CMn2 [P63/mmc, #194], on the lattice of Mn2N / optB88-vdW / density of states within about 0.2 eV of the Fermi level 0.538 states/eV per atom
Hf2Pt3Cu3 [Pmmm], at 1.5 GPa / DFT (PBEsol) / density of states within about 0.2 eV of the Fermi level 0.707 states/eV per atom
AgCu3Sn3 [I4mm] / MS-PBEl / density of states within about 0.2 eV of the Fermi level 0.375 states/eV per atom
tetragonal dimolybdenum nitride, +1.6% uniaxial strain along [110] / DFT (PBEsol) / density of states within about 0.2 eV of the Fermi level 0.683 states/eV per atom / energy relative to the unstrained cell 3.646 meV/atom / uniaxial stress, positive in tension 6.287 GPa
Ca2Ag2GaSn3 [Cm], at 0.5 GPa / HSE06 hybrid DFT / density of states within about 0.2 eV of the Fermi level 0.312 states/eV per atom
ZnTa4In5 [P4/mmm], on the lattice of ZnZr4In5 / vdW-DF3-opt2 / density of states within about 0.2 eV of the Fermi level 0.743 states/eV per atom
Pd3SnTe6 [R3m, #160] / DFT (PBEsol) / density of states within about 0.2 eV of the Fermi level 0.476 states/eV per atom
zirconium digermanide [P6222, #180] / WC / density of states within about 0.2 eV of the Fermi level 0.430 states/eV per atom